Task: estimate the DFT (PBEsol) result for a Sn substitutional on Ge (Sn$_{Ge}$) in a sheet of GeGaSbTe$_{4}$ (site fraction 1/4).
Answer: substitution energy -0.34 eV

Q: What does PBE+D3 give for BiSb$_{3}$ [#225] (remark: doubtful: it includes the strain energy of another functional's geometry)?
A: The alloy formation energy referenced to the Im$\bar{3}$m phases of antimony and bismuth is 4.721 meV per atom.